DFT results

Calculations on CrRb3O8 (No. 121) with DFT (r2SCAN) (remark: doubtful) yield a directionally averaged hole effective mass (harmonic mean) of 4.921 m_0.
Calculations on Pt3V (No. 139) (at the lattice parameters of VAg3) with HISS yield a computed bandgap of 0.0 eV.
With MS-PBEl, we obtain for Si2H4O2SSe (No. 7) (remark: doubtful: it includes the strain energy of another functional's geometry) an E_form of -0.4 eV atom⁻¹.
Calculations on In4Ag4Se5S3 (No. 1) with evGW0@PBEsol yield a computed E_g^dir of 0.866 eV.
With DFT (PBEsol), we obtain for SnMgAg2Se2Te2 (No. 5) a lowest optical-branch frequency at the BZ center (negative for an imaginary mode) of 30.44 cm^-1.
With DFT (PBEsol), we obtain for ZnCo2Lu3 (No. 123) (at the lattice parameters of Y3Co2Zn) an average nearest-neighbour interatomic distance of 2.872 Å and a mean first-shell distance ⟨R⟩ for the Lu site of 3.078 Å.
With DFT (r2SCAN), we obtain for AlGaZn2 (No. 12) (under biaxial strain of +2.4% in the (001) plane) a longest center-to-vertex distance in the Al coordination polyhedron of 2.882 Å and an ε_zz (z normal to the (001) plane) of -3.462 %.
With DD-RSH-CAM, we obtain for Pb2SiO4 (Pnma) a computed E_g^dir of 5.265 eV.